Calculated properties

Compound; Symmetry; System; Theory; Remark; Effective mass of electrons [m₀]; experiment
silica (SiO2); C2/c; uniaxial strain ∥ [001]: -1.6%; PBEsol; -; 0.54; SiO2 (amorphous): electron mass 0.5 m_e (film, tunnelling effective mass, thermally grown thin oxide, Fowler-Nordheim tunnelling)
CdZnSSe; P3m1; -3% biaxial strain in the (0001) plane; PBE; -; 0.10; -
InGa2AlO6; R3; biaxially strained by +2.4% in the (0001) plane; revTPSS; -; 0.22; -
B4N3P; Cm; biaxially strained by -1.5% in the (001) plane; PBE; -; 0.43; -
demicheleite-(Br) (BiSBr); Pnma; +3% biaxial strain in the (100) plane; GLLB-SC; -; 0.54; -
SnGe2SiO8; C2/m; -0.5% biaxial strain in the (001) plane; PBEsol; -; 0.26; -
Pb2HfTiO6; Pmm2; (100) plane strained biaxially by +2.4%, remaining dimensions unchanged; PBE; doubtful; 1.37; -
RbKNb2O6; P4/mmm; +1.6% uniaxial strain along [001], other dimensions held; PBEsol; -; 0.38; -